DFT results

According to r2SCAN meta-GGA, ZrNbAlC (P-3m1) has a calculated bandgap of 0.00 eV.